Calculated properties

compound	space group	system	method	result	expt.
KBa2Au2Bi	P-3m1	-	r2SCAN+rVV10	theoretical energy band gap 0.00 eV	-
CuB4O7	Cmcm	-	DFT (r2SCAN)	E_form -2.25 eV/atom	-
Fe2SeI4	C2	-	DFT (r2SCAN)	average volume per atom 38.5 Å^3/atom	-
Fe4BeP	I422	-	DFT (PBE)	maximum local magnetic moment 2.05 μB; μ0M 1.46 T; modulus of the electron spin polarization P(EF) 43 %; energetic preference for ferromagnetism over the lowest-lying alternative ordering 86 meV per magnetic atom	-
KBF4	F-43m	-	DFT (PBE)	density 2.07 g/cm³; formation energy with respect to competing phases 44 meV/atom; E_coh per atom 4.94 eV/atom	KBF4 (avogadrite, Pnma): density 2.5 g/cm³
BaSr3Sb2O	I4mm	-	hybrid DFT (HSE06)	theoretical minimum direct band gap 1.38 eV	-
CaPb2OsO6	P21/c	-	r2SCAN+rVV10	E_form -1.71 eV/atom	-
RbCrO2	R-3m	-	DFT (PBE)	incompressibility 109 GPa	-
W2BeB2	Immm	temperature: 1600	PET-MAD	linear thermal expansivity α averaged over 300–1600 K in MD with a foundation potential 9.5 ppm/K; largest minus smallest linear CTE along the crystallographic axes (300 to 1600 K, molecular dynamics with a foundation potential) 3.1 ppm/K	-
NaLa2FeO6	R-3	-	r2SCAN+U	E_form -2.65 eV/atom	-
Ca4LaSbTe4	Cmcm	-	DFT (r2SCAN)	E_coh per atom 4.21 eV/atom	-
Cr4Ge2O9	C2/m	-	r2SCAN+U	magnetization M 0.00 Bohr magnetons per atom	-